the Hf2Mg3 (11-20) surface (R-3m, no. 166) (11.1 Å film) was studied in r²SCAN, where its specific surface energy equals 1.3 J/m2.
A neutral missing Si atom (v_Si) in Y2MgSiO6 (R-3, no. 148) (40-atom cell) was studied in TASK, where its total magnetization of the cell equals 4 μ_B and its largest local magnetic moment (spin contribution) equals 0.505 μ_B.